Calculated properties

Q: What does r2SCAN+U give for arsenic anhydride (As2O5) (space group C2/c)?
A: The crystal density is 4.79 g/cm³.
In experiments on As2O5 (amorphous), the density is 4.32 g/cm³ (298 K).

Task: estimate the r2SCAN+rVV10 result for Ti3AlP4 (space group P3m1).
Answer: crystal density 3.69 g/cm³, energy relative to competing phases 68 meV/atom, cohesive energy of the solid 5.20 eV atom⁻¹ and DOS at EF 0.35 per eV per atom

Task: estimate the revTPSS result for WFe2CoP2 (space group Pmn21).
Answer: crystal density 10.28 g/cm³ and DOS at EF 0.73 per eV per atom

Task: estimate the r2SCAN result for Sr3O2(SO4) (space group P-1).
Answer: crystal density 4.30 g/cm³, energy relative to competing phases 67 meV/atom and cohesive energy of the solid 5.12 eV atom⁻¹